formula & space group & method & result \\
\hline
ordered MnAs$_{0.5}$P$_{0.5}$ & Pmma, no. 51 & DFT-r2SCAN & worst-axis resistivity scaling figure of merit ρ$_{0}$ × λ 13.5 ×10⁻¹⁶ Ω m²; degree of spin polarization of the current 46 % \\
hexagonal Sc3In & P63/mmc & DFT-r2SCAN & worst-axis resistivity scaling figure of merit ρ$_{0}$ × λ 25.4 ×10⁻¹⁶ Ω m²; degree of spin polarization of the current 39 % \\
Al$_{2}$MnHf & P4/mmm, no. 123 & DFT-r2SCAN & worst-axis resistivity scaling figure of merit ρ$_{0}$ × λ 22.4 ×10⁻¹⁶ Ω m² \\
Cr$_{5}$B$_{3}$ & I4/mcm, no. 140 & DFT-r2SCAN & worst-axis resistivity scaling figure of merit ρ$_{0}$ × λ 8.88 ×10⁻¹⁶ Ω m² \\
LaCrC & P4/nmm & r2SCAN+rVV10 & worst-axis resistivity scaling figure of merit ρ$_{0}$ × λ 44.1 ×10⁻¹⁶ Ω m² \\
ZrRh5Si & P4/mmm & DFT-r2SCAN & worst-axis resistivity scaling figure of merit ρ$_{0}$ × λ 11.9 ×10⁻¹⁶ Ω m² \\
Ga$_{5}$Zn$_{12}$Y$_{2}$ & R-3m, no. 166 & DFT-r2SCAN & worst-axis resistivity scaling figure of merit ρ$_{0}$ × λ 28.5 ×10⁻¹⁶ Ω m² \\
alpha-IrV & - & DFT-r2SCAN & worst-axis resistivity scaling figure of merit ρ$_{0}$ × λ 25.7 ×10⁻¹⁶ Ω m² \\
Al$_{2}$YGe & P4/mmm, no. 123 & DFT-r2SCAN & worst-axis resistivity scaling figure of merit ρ$_{0}$ × λ 12.8 ×10⁻¹⁶ Ω m² \\
Rh$_{2}$Mg$_{2}$Y & P4/mbm, no. 127 & DFT-r2SCAN & worst-axis resistivity scaling figure of merit ρ$_{0}$ × λ 28.5 ×10⁻¹⁶ Ω m² \\
Zn$_{5}$Am & P6/mmm, no. 191 & DFT-r2SCAN & worst-axis resistivity scaling figure of merit ρ$_{0}$ × λ 17.4 ×10⁻¹⁶ Ω m² \\
SmCu2Si2 & I4/mmm & DFT-r2SCAN & worst-axis resistivity scaling figure of merit ρ$_{0}$ × λ 16.5 ×10⁻¹⁶ Ω m² \\
Na3AmSb2 & P-3m1 & r2SCAN+rVV10 & worst-axis resistivity scaling figure of merit ρ$_{0}$ × λ 216 ×10⁻¹⁶ Ω m² \\
AuFeLa$_{2}$C & P4/mmm, no. 123 & DFT-r2SCAN & worst-axis resistivity scaling figure of merit ρ$_{0}$ × λ 29.1 ×10⁻¹⁶ Ω m² \\
Pd$_{8}$SrP$_{2}$ & C2/m, no. 12 & DFT-r2SCAN & worst-axis resistivity scaling figure of merit ρ$_{0}$ × λ 28.4 ×10⁻¹⁶ Ω m² \\
GaInAu$_{5}$ & P4/mmm, no. 123 & DFT-r2SCAN & worst-axis resistivity scaling figure of merit ρ$_{0}$ × λ 10.3 ×10⁻¹⁶ Ω m² \\
Ir$_{3}$ZnSr$_{4}$O$_{12}$ & P-1, no. 2 & DFT-r2SCAN & worst-axis resistivity scaling figure of merit ρ$_{0}$ × λ 160 ×10⁻¹⁶ Ω m²; degree of spin polarization of the current -100 % \\
In$_{5}$CoHf & P4/mmm, no. 123 & DFT-r2SCAN & worst-axis resistivity scaling figure of merit ρ$_{0}$ × λ 31.6 ×10⁻¹⁶ Ω m² \\
RhBa$_{2}$N$_{2}$ & I4/mmm, no. 139 & DFT-r2SCAN & worst-axis resistivity scaling figure of merit ρ$_{0}$ × λ 48.8 ×10⁻¹⁶ Ω m²; degree of spin polarization of the current 100 % \\
RhCoTe$_{6}$ & R-3, no. 148 & DFT-r2SCAN & worst-axis resistivity scaling figure of merit ρ$_{0}$ × λ 29.1 ×10⁻¹⁶ Ω m² \\
Al$_{7}$Sr$_{2}$Si & P-4m2, no. 115 & DFT-r2SCAN & worst-axis resistivity scaling figure of merit ρ$_{0}$ × λ 137 ×10⁻¹⁶ Ω m² \\
AuCo$_{8}$Zr$_{3}$ & P3m1, no. 156 & DFT-r2SCAN & worst-axis resistivity scaling figure of merit ρ$_{0}$ × λ 17.5 ×10⁻¹⁶ Ω m²; degree of spin polarization of the current 31 % \\
CoMnScC$_{2}$ & I-4m2, no. 119 & DFT-r2SCAN & worst-axis resistivity scaling figure of merit ρ$_{0}$ × λ 12.3 ×10⁻¹⁶ Ω m² \\
shandite-type Pb$_{2}$Rh$_{3}$Se$_{2}$ & - & DFT-r2SCAN & worst-axis resistivity scaling figure of merit ρ$_{0}$ × λ 33.4 ×10⁻¹⁶ Ω m² \\